Computed values

Task: estimate the DFT (r2SCAN) result for a (22-1)-oriented surface of Mg₁₅SnTe₈S₈ (No. 5).
Answer: surface energy σ 0.4 J/m^2

Q: What does DFT (r2SCAN) give for the (10-3) surface of HfNb6Mo2 (C2/m)?
A: The surface energy σ is 2.5 J/m^2.